| Formula | Space group | Case | Functional | Remark | Result |
|---|---|---|---|---|---|
| La/Nb co-substituted ZrO2 (monoclinic, P21/c) with cation fractions of 6.25% and 6.25%, respectively | - | unstressed, disorder represented by a single Zr28La2Nb2O64 quasirandom cell | r2SCAN+rVV10 | - | density 5.904 g/cm³; effective polar phonon frequency 329 cm-1 |
| monoclinic (P21/c) HfO2 with Zr on 50% of the cation sites, with the dopants filling adjacent cation planes in turn, normal to the polar phase's c axis | - | stress-free, Hf16Zr16O64 cell | r2SCAN+rVV10 | - | density 8.000 g/cm³; effective polar phonon frequency 348 cm-1 |
| tetragonal (P42/nmc) ZrO2 with Sr on 6.25% of the cation sites and compensating vacancies on 3.12% of the O sites | - | clamped to the polar phase's (111) plane at -2% biaxial strain, in its own lowest orientation, one quasi-random Zr30Sr2O62 cell | r2SCAN+rVV10 | the tetragonal cell is distorted, and is tetragonal only on average | density 5.994 g/cm³; effective polar phonon frequency 189 cm-1 |
| polar orthorhombic (Pca21) HfO2 with Ga on 18.8% of the cation sites and compensating vacancies on 4.69% of the O sites | - | unstressed, disorder represented by a single Hf26Ga6O61 quasirandom cell | r2SCAN+rVV10 | - | density 9.584 g/cm³; effective polar phonon frequency 297 cm-1 |
| amorphous MgAl2O4 | - | - | r2SCAN+rVV10 | a learned potential made the glass | density 3.11 g/cm³ |
| aluminum and silicon co-doped monoclinic Hf0.5Zr0.5O2 (P21/c) on 12.5% and 6.25% of cation sites respectively, with 3.12% of O sites vacant for charge compensation | - | unstressed, disorder represented by a single Hf13Zr13Al4Si2O62 quasirandom cell | r2SCAN+rVV10 | - | density 7.128 g/cm³; effective polar phonon frequency 347 cm-1 |
| solid Al(iPr-guan)(NMe2)2 | - | molecular crystal, space group P21/c, 4 formula units per primitive cell | rev-vdW-DF2 | - | density 1.076 g/cm³; lattice constant along the unique axis 15.057 Å |
| polar orthorhombic ZrO2 with Ti substituting for 6.25% of the cations | - | (111) thin film under +3% biaxial strain, one quasirandom Zr30Ti2O64 supercell | r2SCAN+rVV10 | the polar phase is strongly distorted | density 5.756 g/cm³; effective polar phonon frequency 248 cm-1 |
| Al2Ti | No. 65 | Ti randomly substituted for Al, concentration 9% on the aluminum sublattice, 6.2 per 100 sites overall | GGA-PBEsol | - | density 3.72 g/cm³; volume change from the perfect crystal with as many sites (uncertain by 0.5 points or more) 1.2 % |
| polar orthorhombic (Pca21) ZrO2 with Yb on 12.5% of the cation sites and compensating vacancies on 3.12% of the O sites | - | stress-free, one quasi-random Zr28Yb4O62 cell | r2SCAN+rVV10 | - | density 6.402 g/cm³; effective polar phonon frequency 259 cm-1 |
| wurtzite Al0.67Sc0.33N doped with Be on 6.25% of cation sites and charge-compensated by vacancies on 2.08% of the N sites | - | unstressed, disorder represented by a single Al29Sc16Be3N47 quasirandom cell | r2SCAN+rVV10 | - | density 3.315 g/cm³; effective polar phonon frequency (perpendicular to c) 576 cm-1; effective polar phonon frequency (along c) 487 cm-1 |
| tetragonal (P42/nmc) ZrO2 with Mg on 3.12% of the cation sites and Nb on 6.25% of the cation sites | - | stress-free, one quasi-random Zr29Nb2MgO64 cell | r2SCAN+rVV10 | - | density 6.019 g/cm³; effective polar phonon frequency 203 cm-1 |
| Si-doped tetragonal HfO2 (P42/nmc) with 6.25% of the cation sites substituted | - | unstressed, disorder represented by a single Hf30Si2O64 quasirandom cell | r2SCAN+rVV10 | the tetragonal cell is distorted, and is tetragonal only on average | density 10.160 g/cm³ |
| solid Ru(C13H19)2 (C13H19 has SMILES C=C(C)[CH-]C1=CCC2CC1C2(C)C) | - | molecular crystal, space group P21, 2 formula units per primitive cell, hypothetical packing copied from the Fe analogue | rev-vdW-DF2 | - | density 1.379 g/cm³; lattice constant along the unique axis 11.701 Å |
| wurtzite-structure AlN with 16.7% of its cation sites occupied by Lu | - | unstressed, disorder represented by a single Al40Lu8N48 quasirandom cell | r2SCAN+rVV10 | - | density 4.851 g/cm³; effective polar phonon frequency (perpendicular to c) 626 cm-1; effective polar phonon frequency (along c) 544 cm-1 |
| solid Ga2(C12H18N2O2)(Me)4 (C12H18N2O2 has SMILES CC([O-])=CC(C)=NCCN=C(C)C=C(C)[O-]) | - | molecular crystal, space group P-1, 1 formula unit per primitive cell, hypothetical packing copied from the Al analogue | rev-vdW-DF2 | - | density 1.516 g/cm³; lowest optical phonon wavenumber at Γ 32 cm-1 |
| polar orthorhombic ZrO2 with C substituting for 3.12% of the cations | - | unstressed, disorder represented by a single Zr31CO64 quasirandom cell | r2SCAN+rVV10 | - | density 5.908 g/cm³; effective polar phonon frequency 311 cm-1 |
| polar orthorhombic (Pca21) HfO2 with Sn on 3.12% of the cation sites and uncompensated vacancies on 1.56% of the O sites | - | stress-free, one quasi-random Hf31SnO63 cell | r2SCAN+rVV10 | - | density 10.419 g/cm³; effective polar phonon frequency 307 cm-1 |
| polar orthorhombic (Pca21) Hf0.5Zr0.5O2 with Mg on 3.12% of the cation sites and compensating vacancies on 1.56% of the O sites | - | (111) thin film under -2% biaxial strain, one quasirandom Zr16Hf15MgO63 supercell | r2SCAN+rVV10 | - | density 8.179 g/cm³; effective polar phonon frequency 317 cm-1 |
| amorphous SiOCN with 11% H | - | - | r2SCAN+rVV10 | the glass is a bond-switching model | density 2.35 g/cm³ |
| solid CH3BCl5NSi (SMILES CN(B(Cl)Cl)[Si](Cl)(Cl)Cl) | - | molecular solid, P21/m, 2 f.u. per primitive cell | rev-vdW-DF2 | - | density 1.894 g/cm³; lattice constant along the unique axis 6.801 Å; lowest optical phonon wavenumber at Γ 32 cm-1 |
| polar orthorhombic (Pca21) Hf0.5Zr0.5O2 with Sb on 12.5% of the cation sites and compensating vacancies on 3.12% of the O sites | - | unstressed, disorder represented by a single Hf14Zr14Sb4O62 quasirandom cell | r2SCAN+rVV10 | - | density 7.935 g/cm³; effective polar phonon frequency 272 cm-1 |
| TiSi2 | Fddd | antisite disorder, long-range order parameter 0.74, where 1 is ordered and 0 random | GGA-PBEsol | - | density 4.06 g/cm³; volume change from the perfect crystal with as many sites (uncertain by 0.5 points or more) 2.9 % |
| solid Zn(C12H27N2Si)(Et) (C12H27N2Si has SMILES CC(C)(C)[N-][Si](C)(C)CN1CCCCC1) | - | molecular solid, P-1, 2 f.u. per primitive cell | rev-vdW-DF2 | - | density 1.265 g/cm³ |
| Rh | No. 225 | randomly distributed B interstitials, N_defects/N_sites = 2.9/100 | GGA-PBEsol | - | density 12.5 g/cm³; volume change from the perfect crystal with as many sites (uncertain by 0.5 points or more) 1.9 % |
| TaC | No. 225 | B randomly substituted for C, concentration 24% on the carbon sublattice, 12.0 per 100 sites overall | GGA-PBEsol | - | density 14.3 g/cm³; volume change from the perfect crystal with as many sites (uncertain by 0.5 points or more) 2.0 % |
| amorphous-phase Ti60Ni40 | - | without spin polarization | RPBE on rescaled r2SCAN cells | not checked against measurements; a learned potential made the glass | density 5.79 g/cm³ |
| amorphous-phase W50Si20N30 | - | without spin polarization | PBEsol on rescaled r2SCAN cells | not checked against measurements; a learned potential made the glass | density 13.18 g/cm³ |
| tetragonal (P42/nmc) Hf0.5Zr0.5O2 with Bi on 18.8% of the cation sites and compensating vacancies on 4.69% of the O sites | - | stress-free, one quasi-random Hf13Zr13Bi6O61 cell | r2SCAN+rVV10 | the tetragonal cell is distorted, and is tetragonal only on average | density 8.570 g/cm³; effective polar phonon frequency 227 cm-1 |
| Si-doped tetragonal ZrO2 (P42/nmc) with 6.25% of the cation sites substituted | - | unstressed, disorder represented by a single Zr30Si2O64 quasirandom cell | r2SCAN+rVV10 | - | density 5.928 g/cm³; effective polar phonon frequency 227 cm-1 |
| (Sr, Zr)-codoped w-AlN with Sr on 12.5% and Zr on 12.5% of cation sites | - | unstressed, disorder represented by a single Al36Sr6Zr6N48 quasirandom cell | r2SCAN+rVV10 | - | density 3.912 g/cm³; effective polar phonon frequency (perpendicular to c) 544 cm-1; effective polar phonon frequency (along c) 491 cm-1 |
| solid Ir(C15H26P)(CO) (C15H26P has SMILES CCP(CC)CC[c-]1c(C)c(C)c(C)c1C) | - | molecular solid, P21/c, 4 f.u. per primitive cell | rev-vdW-DF2 | - | density 1.920 g/cm³; lattice constant along the unique axis 16.556 Å |